- hydroxylated α-Al$_2$O$_3$(0001) termination with 15.3 μ-OH/nm², Al atom (in AlHO; bonded to O, and to 3 O of the surface) of the adsorbed product of the step (O)2AlCl* + H2O → (O)2Al(OH)* + HCl (earlier: AlCl3 monomer binds at O-H and loses Cl as HCl, then the grafted group loses Cl as HCl to another O-H), coverage 0.73 per nm²: PBEsol ΔSCF on r2SCAN+rVV10 geometries (remark: its lab check passed, but had no case like this; its calibration, in a metal, may not carry over; the product may have lower forms) core-level Al 2p3/2 binding energy (from the vacuum level of the adsorbate-free surface, calibrated to one measured line) 77.34 eV
- Fe on Ga's site near the interface of amorphous Al2O3 on amorphous InGaZnO4, 0.4 Å into the amorphous InGaZnO4 from interface 2, at a site bonded to 5 O: DFT-HSE06 (remark: one site in one model; this method missed its lab check) isotropic Fe-57 hyperfine coupling of the atom with the most spin (charge state +1) -10.8 MHz
- bare monoclinic WO3(001), etch step *OH + *OH → *O + H2O(g) (H2O forming from OH and a neighbouring OH; once the site has reacted with 2 HBr), 1.08 nm² cell: r2SCAN+rVV10 O-H distance at the transition state (a bond that the reaction forms) 1.25 Å, O-H distance at the transition state (a bond that the reaction breaks) 1.19 Å, O-W distance at the transition state (a bond that the reaction breaks) 2.01 Å, lower bound on the transition state's imaginary frequency 1137 cm-1
- the reaction Ru(acac)2(CO)2* → Ru(acac)2(CO)* + CO* on Ru(0001) precovered with 3.8 NH per nm², 1.59 nm² cell, acac: acetylacetonate: rev-vdW-DF2 (remark: this method missed its lab check on clean surfaces' barriers; any barrier to entering the layer is left out) energy of the transition state relative to the gas-phase reactant -2.17 eV
- LiF(100) slab, ligand transfer F* + BF2Cl → Cl* + BF3, which hands Cl to a top Li atom (originally bonded to 5 F), 1.18 nm² cell: r2SCAN+rVV10 (remark: this method missed its lab check on barriers; a lower path may exist; the product has a lower form; the saddle may be that of another motion) overall barrier (largest rise from any state to a later one, desorption included) 2.37 eV
- amorphous In-Zn mixed oxide with a molar In-to-Zn ratio of 2:1, O atom (bonded to 3 In and 1 Zn; 2.74 Å from the defect) at an O vacancy with one H 2.5 Å away (charge -1; as H on metal; the missing O was bonded to 4 In; the metals nearest to the vacant site are In at 1.6 Å, In at 1.9 Å, In at 2.4 Å, In at 2.6 Å and Zn at 3.6 Å): DFT-r2SCAN (remark: such values missed their lab check; a learned potential made the glass; it may ionize in a larger cell; metals trap two of the electrons, and in HSE06 such forms are almost never as stable as charge +1) quadrupole coupling C_Q of ¹⁷O -3.05 MHz, field-gradient asymmetry η 0.64
- HBr on the α-quartz SiO$_2$(10$\bar{1}$0) surface with a vicinal silanol density of 7.6 per nm², coverage 0.76 per nm², intact: HSE06-D3//r2SCAN+rVV10 (remark: the same calculation in r2SCAN+rVV10 missed its lab check) adsorption energy (negative if bound) -0.39 eV
- 2H-AlN, Zr–H complex (Zr$_\text{Al}$–H$_\text{i}$), charge -1, Cs symmetry, local vibrational mode: the highest of 3, mainly a stretch of Zr-H: DFT-r2SCAN isotope shift of the harmonic wavenumber (D in place of the defect's H) -539.6 cm-1, harmonic H/D wavenumber ratio (D in place of the defect's H) 1.404
- rock-salt CaO with 4 Ba for Ca in 16 formula units, one quasi-random cell, stress-free, space group P1, pseudocubic axes a ≤ b ≤ c, single domain at 0 K and fixed strain: r2SCAN+rVV10 with PBEsol's Born charges and ε∞ (remark: not checked against measurements) permittivity between fields of ±1 MV/cm (along a) 24.9, polarization induced by 1 MV/cm (along a, in the stiffer sense) 2.09 μC/cm², energy density stored at 1 MV/cm (along a, in the stiffer sense) 1.04 J/cm³, polarization induced by 1 MV/cm (along a, in the softer sense) 2.14 μC/cm², energy density stored at 1 MV/cm (along a, in the softer sense) 1.07 J/cm³
- non-crystalline Ru$_{30}$Si$_{45}$N$_{25}$, melt-quenched, atoms at rest: r2SCAN + Kubo-Greenwood on PBEsol geometries (remark: this method missed its lab check on glasses; the true value may be far higher, owing to localization; glasses richer in Si come out far too low; quenched so fast that a real film may be bonded otherwise; a learned potential made the glass) residual resistivity 781 μΩ cm
- (OH + H)/Si(100)-(2×1) (one pair per dimer, all OH on one side of the row), Si atom (bonded to 2 H, and to O of the surface) of intact adsorbed SiH2, coverage 0.85 per nm²: PBEsol ΔSCF on r2SCAN+rVV10 geometries (remark: its lab check passed, but had no case like this; the surface is metastable, as it has a lower form; at best metastable, as a reacted form is lower) core-level Si 2p3/2 binding energy (from the vacuum level of the adsorbate-free surface, calibrated to one measured line) 104.45 eV, core-level Si 2p3/2 binding-energy shift (relative to the substrate's own line) 0.74 eV
- gas-phase ligand metathesis Pt(acac)2 + SiH$_2$Cl$_2$ → PtH(acac) + SiHCl$_2$OC(CH$_3$)(CHC(CH$_3$)(O)), acac: acetylacetonate: transition-state theory with Eckart tunneling on ωB97M-V//ωB97X-D3(BJ) (remark: not checked against measurements) log10 of the rate constant in cm³ molecule⁻¹ s⁻¹ (100 °C, high-pressure limit) -29.1, log10 of the rate constant in cm³ molecule⁻¹ s⁻¹ (200 °C, high-pressure limit) -26.0, log10 of the rate constant in cm³ molecule⁻¹ s⁻¹ (300 °C, high-pressure limit) -24.0, log10 of the rate constant in cm³ molecule⁻¹ s⁻¹ (400 °C, high-pressure limit) -22.6
- the aqueous cleavage of the W-O bond of WO2(OH)-OWO2OH (a cluster model of WO3) by HO2⁻ (keeping its O-O bond), 3 further explicit waters, etchant at 1 mol/L, a path on which the metal first binds the new group: ωB97M-V/SMD//B3LYP-D4 (remark: this method missed its lab check; the change with temperature is unreliable; the metal has fewer neighbors than in many solids, so may react far more easily than its film; the metal may hold too few waters; ωB97M-V's barriers on metals are below measured ones; forms with a further bridge, which can be much lower, were left out) Gibbs energy barrier at 80 °C (largest rise from the reactants or any minimum reached first) 47.6 kJ/mol, log10 of the Eyring rate per bond in s⁻¹ (80 °C, 1 mol/L of etchant) 5.8
- glassy InGaZnO$_4$, reaction In-O + HCl → In-Cl + H-O of one molecule with one In-O bond, at one 2.09 Å bond picked as typical, with the attacked In bonded to 5 O, and the leaving O to 1 Ga, 1 Zn and 1 In at angles of 102° and 137° to the bond: r2SCAN on r2SCAN+rVV10 geometries (remark: the same calculation in r2SCAN+rVV10 missed its lab check on reaction energies; a learned potential made the glass; other bonds change too; the search is unsure in glasses with a metal; the molecule falls apart with no barrier; the attacked bond doesn't fully break) reaction energy (from the free gas and the empty glass, negative if favourable) 1.23 eV
- tantalum nitride Ta$_2$N in P$\bar{3}$1m, #162, Ar diffusing interstitially: r2SCAN+rVV10 on rescaled r2SCAN geometries (remark: not checked against measurements; the lowest interstitial has a host atom off its site, which may take a high barrier to reach; in the undisturbed crystal it would dissolve less, bind to vacancies more strongly and perhaps move faster; the small cell strains the saddle, raising its energy) migration barrier for diffusion in three dimensions (without zero-point energy) 1.42 eV, migration barrier for diffusion in three dimensions (with zero-point energy from r2SCAN) 1.42 eV
- glassy MgSiO$_3$, reaction Si-O + H2 → Si-H + H-O of one molecule with one Si-O bond, at one 1.63 Å bond picked as typical, with the attacked Si bonded to 4 O, and the leaving O to 1 Si and 2 Mg at angles of 117° and 125° to the bond, at the transition state: r2SCAN+rVV10 (remark: a learned potential made the glass; other bonds change too; the highest of 3 saddles; a higher saddle may lie on the way) distance from the attacked Si to the leaving O 1.75 Å, distance from the attacked Si to the molecule's attacking H 2.17 Å, distance from the molecule's attacking H to the transferred H 1.62 Å, distance from the leaving O to the transferred H 0.99 Å
- 3C-GaP, Ga on the P site, in its lowest form at each charge: DFT-HSE06 (remark: not checked against measurements) isotropic principal value of the elastic dipole (positive if it expands the crystal) (charge -2, Fermi level at the valence band top) 5.1 eV
- alpha-GaN, Fe–In complex (Fe$_\text{Ga}$–In$_\text{Ga}$), net spin 4 μB at charge +1 and 5 μB at charge 0: HSE06 + one-dimensional multiphonon theory (remark: from an extrapolated curve; such values missed their lab check badly, and real capture can be far faster) direct multiphonon capture cross-section at 300 K (hole capture at charge 0) 1.9e-15 cm², direct multiphonon capture cross-section at 150 K (hole capture at charge 0) 1.8e-15 cm², direct multiphonon capture cross-section at 450 K (hole capture at charge 0) 2.1e-15 cm², direct multiphonon capture coefficient at 300 K (hole capture at charge 0) 1.9e-08 cm³/s, activation energy of the capture cross-section near 300 K (hole capture at charge 0) 0.01 eV
- the reaction SiClF2* → SiF2* + Cl* on Mo/Si-terminated tetragonal MoSi2(110): harmonic transition-state theory on optB88-vdW//rev-vdW-DF2 (remark: the same calculation in rev-vdW-DF2 missed its lab check on barriers) log10 of the forward rate constant in s⁻¹ (200 °C) 12.5, log10 of the forward rate constant in s⁻¹ (300 °C) 12.6, log10 of the forward rate constant in s⁻¹ (400 °C) 12.6, log10 of the backward rate constant in s⁻¹ (300 °C, per site at unit coverages) 12.1
- InAl3As4 in P-43m, Ta on In's site, an ordered alloy: DD-RSH-CAM distance from the Ta atom to its nearest neighbour, As (charge -1) 2.54 Å, displacement of the Ta atom from the lattice site (charge -1) 0.06 Å
- F-43m InSb containing 4.5×10²⁰ cm⁻³ of Be_In defects (3.12% of In sites), periodic array of neutral dopants, at the undoped r2SCAN+rVV10 lattice: DFT-r2SCAN (remark: not checked against measurements) mean linear lattice strain if the cell were freed -0.470 %, linear lattice strain per dopant density -10.42 Å³, calculated change in the band gap from the dopants' lattice strain alone 0.086 eV
- C-type Dy$_2$O$_3$, Rh substitutional on Dy, on the 8a site with 6 O neighbours at a mean 2.28 Å: DFT-HSE06 (remark: less sure for a partly filled d or f shell; the host's gap may be too narrow) transition level above valence band (+2/+1) 0.90 eV, transition level below conduction band (+2/+1) 4.57 eV, transition level above valence band (+1/0) 1.78 eV, transition level below conduction band (+1/0) 3.68 eV, transition level above valence band (0/-1) 3.88 eV, transition level below conduction band (0/-1) 1.58 eV
- LaF$_3$(0001) slab, reaction La(NH2)* + F* + NH3(g) → La(NH2)2* + HF(g) at a top La atom (originally bonded to 9 F), 1.33 nm² cell: HSE06-D3(BJ)//r2SCAN+rVV10 (remark: not checked against measurements; a state may be metastable) reaction energy of the ligand's uptake 1.56 eV
- C54-type TiSi$_2$(001), clean and reconstructed, after F adsorption at 15.3 nm⁻², 1.57 nm² cell: r2SCAN+rVV10 (remark: a rebuilt layer, which a real surface needn't reach) mean Bader charge before the modification (surface Ti bonded to 3 F of the added atoms) 1.25 e, mean Bader charge after the modification (surface Ti bonded to 3 F of the added atoms) 1.47 e, mean length of the intact back bonds to Si, Ti before the modification (surface Ti bonded to 3 F of the added atoms) 2.632 Å, mean length of the intact back bonds to Si, Ti after the modification (surface Ti bonded to 3 F of the added atoms) 2.603 Å